compound, method, remark, result
freestanding 2H-phase MoS₂ monolayer with one S atom replaced by C under 2% in-plane biaxial compression, r2SCAN+rVV10, -, equilibrium charge state at midgap 0.00 e
adjacent phosphorus substituents on two selenium sites of the same plane in free-standing monolayer 2H-WSe₂, dielectric-dependent range-separated hybrid r2SCAN, a charge is only barely stable, equilibrium charge state at midgap -1 e; highest accessible stable charge state q 1 e; lowest stable charge state -2 e
Zn_Sn + V_S complex in suspended monolayer 1T-SnS₂, HSE06 hybrid DFT, -, equilibrium charge state at midgap 0.00 e; highest accessible stable charge state q 2 e; lowest stable charge state 0.00 e